Simulation summary

formula, symmetry, theory, remark, result
CsLi2P, R-3m, rMGGAC, -, mh* (harmonic average over directions) 0.563 m0
Rb2Li2SnO4, C2/m, DFT (LDA), -, mh* (harmonic average over directions) 1.947 m0
K3Al2GaSb3H3, Cm, DFT (LDA), doubtful, mh* (harmonic average over directions) 0.219 m0
RbMgSb, P4/nmm, WC, -, mh* (harmonic average over directions) 0.496 m0
Rb3NbO4, I4/mmm, TASK, doubtful, mh* (harmonic average over directions) 0.614 m0
Po3Se4S2, P1, optB86b-vdW, -, mh* (harmonic average over directions) 0.235 m0
Cu2GaBTe3Se, P1, DFT-PBEsol, -, mh* (harmonic average over directions) 0.180 m0; Voigt–Reuss–Hill shear modulus 34.06 GPa; polycrystalline Young's modulus (Hill) 87.81 GPa; frequency of the highest optical mode at Γ in the computed cell 510.4 cm^-1; ΔE_mix vs. I-4 Cu2GaBSe4 and I-4 Cu2GaBTe4 12.53 meV atom⁻¹; Voigt-Reuss-Hill Poisson ratio ν_VRH 0.289
KNaAg2Se2, P-3m1, LMBJ, -, mh* (harmonic average over directions) 0.337 m0
SrMg2SbBi, P3m1, PBEsol+D3(BJ), -, mh* (harmonic average over directions) 0.168 m0
YScGa2O4Se2, I4mm, AM05, -, mh* (harmonic average over directions) 0.696 m0
AgTaCl6, R-3, BEEF-vdW, -, mh* (harmonic average over directions) 2.391 m0; Voigt–Reuss–Hill shear modulus 5.97 GPa; polycrystalline Young's modulus (Hill) 15.92 GPa; C11 23.90 GPa; C12 11.18 GPa
KLaCs2I6, R3, DFT-PBEsol, doubtful, mh* (harmonic average over directions) 1.087 m0
BaSr3Cd2Sb4, Cm, DFT-PBEsol, -, mh* (harmonic average over directions) 0.203 m0; Voigt–Reuss–Hill shear modulus 18.58 GPa; polycrystalline Young's modulus (Hill) 47.25 GPa; frequency of the highest optical mode at Γ in the computed cell 149.3 cm^-1; ΔE_mix vs. Cmc21 Ba2CdSb2 and Cmc21 Sr2CdSb2 14.94 meV atom⁻¹; Voigt-Reuss-Hill Poisson ratio ν_VRH 0.272
CsKGaCl5, Imm2, BLYP, doubtful, mh* (harmonic average over directions) 3.940 m0
In3Bi3S2Se2Te5, Cm, r2SCAN+D3(BJ), -, mh* (harmonic average over directions) 0.511 m0; ΔE_mix vs. C2/m Bi6S2Se2Te5 and C2/m In6S2Se2Te5 11.57 meV atom⁻¹
Fr3HBrCl, C2/m, DFT-PBEsol, doubtful, mh* (harmonic average over directions) 5.297 m0